## amorphous HfO2 with 6.7 F atoms/nm², C atom (bonded to 3 H and C; C-C 1.53 Å) of intact adsorbed Ru(EtCp)2, coverage 0.84 per nm²
r²SCAN ΔSCF on r²SCAN+rVV10 geometries results
remark: not checked against measurements; one small patch, and a learned potential made the glass; the surface is metastable, as it has a lower form
core-level C 1s binding-energy shift (relative to C bonded to 3 H and C in gaseous Ru(EtCp)2): 0.03 eV
initial-state part of the C 1s shift (relative to C bonded to 3 H and C in gaseous Ru(EtCp)2): 1.04 eV
final-state (screening) part of the C 1s shift (relative to C bonded to 3 H and C in gaseous Ru(EtCp)2): -1.01 eV

## alpha-quartz silicon(IV) oxide, complex formed by a H interstitial defect and a vacant Si site, net spin 1 μB at charge -2 and 0 μB at charge -3, in a metastable form at charge -2
hybrid DFT (HSE06) results
remark: one charge is never the lowest (negative U); an unsure charge correction; such energies were too low in their lab check
vertical emission energy if radiative (electron capture at charge -2): 2.22 eV
vertical photoionization energy (electron release from charge -3): 4.83 eV
vertical emission energy if radiative (hole capture at charge -3): 2.99 eV
vertical photoionization energy (hole release from charge -2): 5.61 eV

## surface reaction CF3C(O)2CHC(CF3)O* → hfac* + O* on rhodium (100), hfac: hexafluoroacetylacetonate
harmonic transition-state theory on rev-vdW-DF2 results
remark: this method missed its lab check on barriers; the barrier may be too low, as DFT didn't follow the whole path
log10 of the forward rate constant in s⁻¹ (200 °C): 9.0
log10 of the forward rate constant in s⁻¹ (300 °C): 9.8
log10 of the forward rate constant in s⁻¹ (400 °C): 10.3
log10 of the backward rate constant in s⁻¹ (300 °C, per site at unit coverages): 2.6

## clean (110) surface of molybdenum, band of the bend of NH bonded to two Mo and N (the higher in wavenumber of 2 such; one mode per cell) at the reacting site after the step N2H4 → NHNH2* + H* (N2H4 dissociates at a bond to H), 1.1 nm² cell
r²SCAN+rVV10 results
remark: the product may have lower forms
share of the named motion in the band: 80 %

## β-Si3N4(0001) (NH2: 6.0 nm⁻², NH: 6.0 nm⁻²), etch step (*N)2(*NH)Si(OCH3) + HF(g) + H2O(g) → (*N)2SiF(OCH3)···*NH2 + H2O(g) (HF adding across the Si-N back bond (to *NH), with H2O as the proton's relay), 1.50 nm² cell
r²SCAN+rVV10 results
remark: not checked against measurements
co-adsorption energy of both molecules before reaction (negative if bound): -1.47 eV

## bare TiN(100), etch step *NH2 + *NH → *N + NH3(g) (NH3 forming from NH2 and a neighbouring NH; once the site has reacted with 3 HCl), 1.16 nm² cell
r²SCAN+rVV10 results
remark: the initial surface may have a lower form; the reference surface relaxed to a lower form; the saddle covers only a later part of the step
zero-point correction to the activation barrier: -0.12 eV

## clean Si(001)-(2×1) surface, band of the Si-B stretch of BH2 bonded to Si (one mode per cell) at the reacting site after the step BH3(g) → BH2* + H* (at the two atoms of one dimer (bare Si and bare Si)), 2.4 nm² cell
r²SCAN+rVV10 results
remark: not checked against measurements; the product may have lower forms
infrared intensity (per cell, field normal to the surface): 1.2 km/mol